Q: What does r2SCAN-D4/SMD//B3LYP-D4 give for the wet-etch step in which aqueous OH⁻ breaks the Sc-O bond of the Sc2O3 cluster model Sc(OH)2(H2O)-OSc(OH)2(H2O) (3 extra explicit H2O, [etchant] = 1 M, hydrolysis pathway) (remark: this method missed its lab check; the metal has fewer neighbors than in many solids, so may react far more easily than its film; the metal may hold too few waters; ωB97M-V's barriers on metals are below measured ones; forms with a further bridge, which can be much lower, were left out)?
A: The activation free energy at 25 °C (largest rise from the reactants or any earlier minimum) is 46.8 kJ/mol and the log10 of the Eyring rate constant per bond (s⁻¹) at 25 °C and 1 M etchant is 4.6.

Q: What does ωB97M-V/SMD//B3LYP-D4 give for the aqueous cleavage of the Si-C bond of Si(OH)3-CH2SiH3 (a cluster model of SiC or SiCO) by water (helped by ethylenediamine) (3 added explicit waters, c(etchant) = 1 mol/L, associative path instead of the lowest path located) (remark: this method missed its lab check)?
A: The activation free energy at 25 °C (largest rise from the reactants or any earlier minimum) is 135.1 kJ/mol.

Q: What does PBE0-D3(BJ)/SMD//B3LYP-D4 give for the aqueous cleavage of the Si-C bond of Si(CH2SiH3)F2-CH2SiH3 (a cluster model of SiC or SiCO) by HF2⁻ (3 further explicit waters, etchant at 1 mol/L, associative path) (remark: this method missed its lab check)?
A: The activation free energy at 25 °C (largest rise from the reactants or any earlier minimum) is 145.2 kJ/mol and the log10 of the Eyring rate constant per bond (s⁻¹) at 25 °C and 1 M etchant is -12.6.

Task: estimate the ωB97M-V/C-PCM//B3LYP-D4 result for In–As bond scission in InCl2(H2O)-AsH2, a molecular model of InAs, via acidic hydrolysis with H3O⁺ in water (3 extra explicit H2O, [etchant] = 1 M, hydrolysis pathway) (remark: this method missed its lab check; the metal has fewer neighbors than in many solids, so may react far more easily than its film; the metal may hold too few waters; ωB97M-V's barriers on metals are below measured ones).
Answer: activation free energy at 25 °C (largest rise from the reactants or any earlier minimum) 91.2 kJ/mol and log10 of the Eyring rate constant per bond (s⁻¹) at 25 °C and 1 M etchant -3.2

Task: estimate the ωB97M-V/C-PCM//B3LYP-D4 result for Ti-O cleavage by aqueous HO2⁻ (O-O bond preserved) in a Ti(OH)3-OTi(OH)3 cluster representing TiO2 (microsolvated by 3 additional H2O, etchant at 1 M, associative route (new group binds the metal first), not the lowest identified) (remark: this method missed its lab check; the metal has fewer neighbors than in many solids, so may react far more easily than its film; the metal may hold too few waters; ωB97M-V's barriers on metals are below measured ones; forms with a further bridge, which can be much lower, were left out).
Answer: activation free energy at 25 °C (largest rise from the reactants or any earlier minimum) 60.9 kJ/mol

Q: What does r2SCAN-D4/SMD//B3LYP-D4 give for Si–F bond cleavage in Si(OH)F2-F by OH⁻ in aqueous solution (3 added explicit waters, c(etchant) = 1 mol/L, along the associative path) (remark: this method missed its lab check)?
A: The activation free energy at 25 °C (largest rise from the reactants or any earlier minimum) is 40.9 kJ/mol and the log10 of the Eyring rate constant per bond (s⁻¹) at 25 °C and 1 M etchant is 5.6.

Task: estimate the ωB97M-V/SMD//B3LYP-D4 result for the aqueous reaction between HF and Si(OH)3-CH2SiH3 (a cluster analogue of SiC or SiCO) that breaks the Si–C linkage (no further explicit waters, etchant at 1 mol/L, a second alternative to the lowest path found, dissociative path) (remark: this method missed its lab check).
Answer: activation free energy at 25 °C (largest rise from the reactants or any earlier minimum) 162.7 kJ/mol

Task: estimate the ωB97M-V/SMD//B3LYP-D4 result for Hf–O bond cleavage in the hafnium silicate cluster model HfF3–OSi(OH)3 by aqueous H2O2 with the reagent's O–O bond left intact (microsolvated by 3 extra waters, 1 mol/L etchant, metal binds the entering ligand first) (remark: this method missed its lab check; the metal has fewer neighbors than in many solids, so may react far more easily than its film; the metal may hold too few waters; ωB97M-V's barriers on metals are below measured ones; forms with a further bridge, which can be much lower, were left out).
Answer: activation free energy at 25 °C (largest rise from the reactants or any earlier minimum) 60.3 kJ/mol and log10 of the Eyring rate constant per bond (s⁻¹) at 25 °C and 1 M etchant 2.2

Q: What does ωB97M-V/C-PCM//B3LYP-D4 give for Ge–Si bond oxidation in GeH2(SiH3)-SiH3 (SiGe cluster model) by aqueous H2O2 (with 3 extra explicit solvent waters and 1 molar etchant, an alternative (concerted oxidation) to the lowest-lying pathway found) (remark: this method missed its lab check; ωB97M-V's barriers for Ge and SiGe are far above those from measured etch rates)?
A: The activation free energy at 25 °C (largest rise from the reactants or any earlier minimum) is 148.3 kJ/mol.

Task: estimate the ωB97M-V/C-PCM//B3LYP-D4 result for the aqueous Ge–H oxidation reaction between CH3C(O)OOH and the Ge(GeH3)3-H cluster model of Ge (one-step oxidation, [etchant] = 1 M, 3 extra explicit H2O) (remark: this method missed its lab check; B3LYP-D4 and ωB97M-V disagree, so the saddle may be misplaced; probably too high, as this functional overestimates saddles with a long O-O bond; ωB97M-V's barriers for Ge and SiGe are far above those from measured etch rates).
Answer: activation free energy at 25 °C (largest rise from the reactants or any earlier minimum) 137.2 kJ/mol and log10 of the Eyring rate constant per bond (s⁻¹) at 25 °C and 1 M etchant -11.2

Q: What does ωB97M-V/SMD//B3LYP-D4 give for aqueous Si-O scission with the HF/H3O⁺ pair as the etchant (Si(OSiH3)2(OH)-OH cluster for SiO2) (3 extra explicit H2O, [preassociated etchant] = 1 M, associative alternative to the lowest-energy path found) (remark: this method missed its lab check)?
A: The activation free energy at 25 °C (largest rise from the reactants or any earlier minimum) is 69.1 kJ/mol.

Task: estimate the DLPNO-CCSD(T)/CBS//B3LYP-D4 plus ωB97M-V/SMD solvation result for the reaction Si(OH)2F-OH + F⁻ (Si–O cleavage, aq) (3 added explicit waters, c(etchant) = 1 mol/L, along the associative path) (remark: this method missed its lab check).
Answer: activation free energy at 25 °C (largest rise from the reactants or any earlier minimum) 79.4 kJ/mol and log10 of the Eyring rate constant per bond (s⁻¹) at 25 °C and 1 M etchant -1.1

Task: estimate the ωB97M-V/C-PCM//B3LYP-D4 result for the aqueous cleavage of the Si-Si bond of SiH2(OH)-SiH2PH2 (a cluster model of phosphorus-doped silicon) by HF2⁻ (3 added explicit waters, c(etchant) = 1 mol/L, associative path instead of the lowest path located) (remark: this method missed its lab check).
Answer: activation free energy at 25 °C (largest rise from the reactants or any earlier minimum) 60.5 kJ/mol

Q: What does PBE0-D3(BJ)/SMD//B3LYP-D4 give for H2PO4⁻-assisted hydrolysis of the Si–O bond in Si(OH)2F-OSiH3 (SiO2 cluster model) in aqueous solution (3 added explicit waters, c(etchant) = 1 mol/L, along the associative path) (remark: this method missed its lab check)?
A: The activation free energy at 25 °C (largest rise from the reactants or any earlier minimum) is 57.1 kJ/mol and the log10 of the Eyring rate constant per bond (s⁻¹) at 25 °C and 1 M etchant is 2.8.

Task: estimate the DLPNO-CCSD(T)/CBS//B3LYP-D4 plus ωB97M-V/SMD solvation result for the SiON wet-etch step in which F⁻ cleaves the Si-O bond of the model cluster Si(NH2)2(OH)-OSiH3 in water (3 added explicit waters, c(etchant) = 1 mol/L, along the associative path) (remark: this method missed its lab check).
Answer: activation free energy at 25 °C (largest rise from the reactants or any earlier minimum) 70.9 kJ/mol and log10 of the Eyring rate constant per bond (s⁻¹) at 25 °C and 1 M etchant 0.4

Q: What does LC-ωPBE-D3(BJ)/SMD//B3LYP-D4 give for H3O⁺-assisted Si–O bond cleavage by H3PO4 in the low-k organosilicate cluster model Si(OSiH3)2(CH3)-OSiH3 in aqueous solution (with 3 extra waters treated explicitly, 1 mol L⁻¹ preassembled etchant, direct pathway involving no adduct) (remark: this method missed its lab check)?
A: The activation free energy at 25 °C (largest rise from the reactants or any earlier minimum) is 64.2 kJ/mol and the log10 of the pseudo-first-order Eyring rate constant per bond in s⁻¹ at 25 °C and 1 mol/L preassociated etchant is 1.5.